Calculated properties

Within r2SCAN meta-GGA, a neutral zinc vacancy defect (site 3 of 4) in Zn<sub>8</sub>IrMg<sub>3</sub> (Cm, #8) (relative to the pure elements, supercell of 36 atoms) (remark: doubtful: a label or description may not fit the structure that was computed) is found to have a formation energy of 0.19 eV.

Arsenic on the sulfur site in ordered ZnS<sub>0.25</sub>Se<sub>0.75</sub> (P-43m, #215) (1/4 substitution) was studied in r²SCAN+rVV10, where its substitution energy equals 2.57 eV.

Within PET-OMat-S (machine-learned potential), the Pt<sub>2</sub>Te(11-20) surface (P6<sub>3</sub>/mmc, #194) (film thickness 7.8 Å) is found to have a surface energy of 0.94 J/m2.

Within MS0, the (001) surface of Mo (Pm-3n) (8.1 Å film) is found to have a work function of 4.19 eV. In the lab, Mo (Im-3m) shows a work function of 4.4 eV (single crystal, (001) face).